Simulation summary

CoSrTeO$_5$ (space group C2/c, no. 15) by PBEsol -> formation energy -1.55 eV atom⁻¹
InBiS$_2$ (indium bismuth sulfide) (space group P2$_1$/m, no. 11) by r2SCAN+SOC (remark: doubtful: it includes the strain energy of another functional's geometry) -> formation energy -0.54 eV atom⁻¹
MoVC2 (space group P-3m1) by r²SCAN -> formation energy -0.15 eV atom⁻¹
Cs2KRbSe6 (space group Cm) by HSE06 -> formation energy -0.91 eV atom⁻¹
Mg$_2$NiCoSb$_2$ (magnesium nickel cobalt antimonide) (space group Ibam, no. 72) by PBEsol -> formation energy -0.31 eV atom⁻¹
Ge$_3$Si$_2$C (space group Cm, no. 8) by HSE06 (remark: doubtful: it includes the strain energy of another functional's geometry) -> formation energy 0.28 eV atom⁻¹
NiSbAs (space group Pmn2$_1$, no. 31) by WC (remark: doubtful: it includes the strain energy of another functional's geometry) -> formation energy -0.26 eV atom⁻¹
Ti2MoGe2 (space group P4/mbm) by PBEsol -> formation energy -0.62 eV atom⁻¹
Ge$_2$Mg$_2$S$_3$Te (space group Cm, no. 8) by PET-MAD-S 1.6 (machine-learned potential) -> formation energy -0.79 eV atom⁻¹
intermetallic SrPt$_4$Ga$_2$ (space group P4$_2$/mnm, no. 136) by r2SCAN+SOC (remark: doubtful: it includes the strain energy of another functional's geometry) -> formation energy -0.77 eV atom⁻¹
LuLaO2 (space group R-3m) by HSE06 (remark: doubtful: it includes the strain energy of another functional's geometry) -> formation energy -2.93 eV atom⁻¹
Sr$_2$KCsSTe$_2$ (space group Cm, no. 8) by BEEF-vdW -> formation energy -1.46 eV atom⁻¹
SnAg$_2$BaS$_2$Se$_2$ (space group C2, no. 5) by HSE06 -> formation energy -0.88 eV atom⁻¹
AlIn$_2$NAs$_2$ (space group P3m1, no. 156) by r2SCAN+D3(BJ)-ATM -> formation energy -0.19 eV atom⁻¹
Ir2Cu2S5O (space group P1) by PBEsol -> formation energy -0.34 eV atom⁻¹
In$_4$Al$_2$PAs$_5$ (space group P1, no. 1) by PBEsol -> formation energy -0.27 eV atom⁻¹
intermetallic Mg$_4$IrCu$_2$ (space group R-3m, no. 166) by MACE-MPA-0 (machine-learned potential) -> formation energy -0.17 eV atom⁻¹
Zr2PdZn2 (space group P4/mbm) by PBEsol -> formation energy -0.41 eV atom⁻¹
Ti$_6$CoSe$_2$ (titanium cobalt selenide) (space group P-62m, no. 189) by SevenNet-l3i5 (machine-learned potential) -> formation energy -0.68 eV atom⁻¹
Au$_2$Rh$_2$Sr$_4$CN (space group I4/mmm, no. 139) by r²SCAN -> formation energy -0.62 eV atom⁻¹
Si7C4Ge3 (space group R3) by WC -> formation energy 0.12 eV atom⁻¹
HfZr3V3N7 (space group R3m) by PET-OMAD-S (machine-learned potential) -> formation energy -1.58 eV atom⁻¹
intermetallic TiTaMoAl (space group P4mm, no. 99) by GAM (remark: doubtful: it includes the strain energy of another functional's geometry) -> formation energy -0.27 eV atom⁻¹
intermetallic TiTa$_5$W$_6$ (space group Immm, no. 71) by vdW-DF2 (remark: doubtful: it includes the strain energy of another functional's geometry) -> formation energy -0.03 eV atom⁻¹
InGa$_4$P$_5$ (indium gallium phosphide) (space group I-4m2, no. 119) by PET-OMat-S (machine-learned potential) -> formation energy -0.37 eV atom⁻¹
Ni$_5$CoRu$_6$W$_2$Ti$_2$ (space group I-42m, no. 121) by r²SCAN -> formation energy -0.19 eV atom⁻¹
Sc3Fe8Ga (space group R3m) by WC (remark: doubtful: it includes the strain energy of another functional's geometry) -> formation energy -0.26 eV atom⁻¹
Hg$_2$Cd$_3$Se$_2$Te$_3$ (space group Cm, no. 8) by PBEsol -> formation energy -0.32 eV atom⁻¹
Mg2CdHgSe4 (space group Cm) by PBEsol -> formation energy -0.79 eV atom⁻¹
Ba$_3$ScTi$_2$O$_9$ (barium scandium titanium oxide) (space group P-3m1, no. 164) by r²SCAN -> formation energy -3.32 eV atom⁻¹
V3PtN (space group C2/m) by PET-OMat-S (machine-learned potential) -> formation energy -0.77 eV atom⁻¹
intermetallic V$_2$Pd (space group P4/nmm, no. 129) by HSE06 (remark: doubtful: it includes the strain energy of another functional's geometry) -> formation energy -0.26 eV atom⁻¹